Relaxed structures from a DFT study of the etch step (*O)SiF2(CH3) + HCl(g) → *OH + SiClF2(CH3)(g) (HCl breaking the last Si-O back bond) on α-cristobalite SiO2(101) with 4.9 single silanols per nm²

They can include metastable forms, forms that only their symmetry keeps from distorting, and reference structures, such as a clean host or a free molecule. Many lattices were held, and may come from another functional. Learned potentials proposed many of the starting structures, and made any amorphous part.

A slab (16 H, 64 O and 32 Si atoms), relaxed in r2SCAN+rVV10 with the first 40 atoms held:
112
Lattice="12.8567 0 0 -2.0524 12.6918 0 0 0 25" pbc="T T F"
H 7.08 2.814 6
H 3.353 5.987 6
H -0.375 9.16 6
H 8.755 12.333 6
H 1.73 0.184 6.474
H 10.859 3.357 6.474
H 7.132 6.53 6.474
H 3.405 9.703 6.474
O 5.86 1.102 7.332
O 2.133 4.275 7.332
O 11.262 7.448 7.332
O 7.535 10.621 7.332
Si 6.589 2.542 7.355
Si 2.862 5.715 7.355
Si -0.866 8.888 7.355
Si 8.264 12.061 7.355
Si 2.254 0.295 7.843
O 9.267 0.518 7.774
Si 11.383 3.467 7.843
O 5.539 3.691 7.774
Si 7.656 6.64 7.843
O 1.812 6.864 7.774
Si 3.929 9.813 7.843
O 10.941 10.037 7.774
O 0 2.816 7.898
O 9.129 5.989 7.898
O 5.402 9.162 7.898
O 1.675 12.335 7.898
Si 5.232 0.017 8.345
O 2.383 1.84 8.29
Si 1.505 3.19 8.345
O 11.512 5.013 8.29
Si 10.634 6.363 8.345
O 7.785 8.186 8.29
Si 6.907 9.536 8.345
O 4.058 11.358 8.29
O 7.806 2.577 8.414
O 4.078 5.75 8.414
O 0.351 8.923 8.414
O 9.481 12.096 8.414
Si 1.646 8.065 8.849
Si 9.106 1.72 8.855
O 10.409 2.674 8.865
Si 5.377 4.893 8.855
O 6.681 5.848 8.867
O 2.956 9.014 8.869
Si 10.783 11.239 8.853
O -0.772 12.196 8.865
O 5.263 0.657 9.824
O 1.539 3.836 9.82
O 10.656 7.006 9.823
O 6.932 10.14 9.842
O 1.399 7.491 10.338
O 8.914 1.156 10.359
O 5.175 4.336 10.36
O 10.603 10.67 10.353
O 0.075 2.156 11.206
O 9.193 5.338 11.226
O 1.794 11.641 11.224
Si 4.599 0.383 11.263
Si 0.859 3.572 11.253
Si 9.984 6.755 11.263
O 5.465 8.511 11.302
Si 6.289 9.909 11.301
O 3.556 1.57 11.6
O -0.165 4.772 11.588
O 8.971 7.962 11.608
O 5.283 11.135 11.616
Si 9.391 1.368 11.895
Si 5.64 4.513 11.902
Si 1.905 7.663 11.864
Si 11.081 10.884 11.888
O 3.374 7.012 12.013
O 10.865 0.76 12.134
O 7.122 3.922 12.127
O -0.301 10.275 12.131
O 9.501 2.933 12.283
O 5.731 6.068 12.348
O 2.055 9.219 12.276
O -1.66 12.451 12.268
O 5.757 0.419 12.393
Si 12.413 1.135 12.363
O 2.016 3.578 12.385
Si 8.665 4.312 12.372
O 11.147 6.758 12.387
Si 4.887 7.445 12.372
O 7.443 9.915 12.431
Si 1.252 10.619 12.371
Si 3.327 2.698 12.742
Si -0.399 5.883 12.746
O 8.345 0.579 12.845
O 4.603 3.69 12.835
O 0.877 6.877 12.837
Si 8.787 9.072 12.783
O 10.027 10.11 12.83
Si 5.034 12.26 12.755
O -0.215 1.856 13.81
O 8.858 5.026 13.826
O 5.015 8.187 13.82
O 1.494 11.32 13.825
H 0.687 1.799 14.16
O 2.971 1.978 14.16
H 9.761 5.024 14.178
O -0.743 5.142 14.153
H 8.574 7.395 14.235
O 8.642 8.357 14.225
H 2.404 11.281 14.156
O 4.683 11.541 14.175
H 3.318 1.089 14.302
H -0.444 4.229 14.255
H 5.121 10.701 14.358
H 5.012 7.64 14.609
